First-principles data

## ThNBr (P4/nmm)
HSE06 results
calculated direct band gap: 3.705 eV

## tetragonal AgMnSe2 (#122)
HSEsol results
remark: not the ground state; doubtful: it relaxed to a cell whose proportions differ from the given one's by over 8%
density of electronic states g(E) within roughly 0.2 eV on either side of the Fermi level: 0.421 states/eV per atom
max. atomic spin moment m_s: 4.346 Bohr magnetons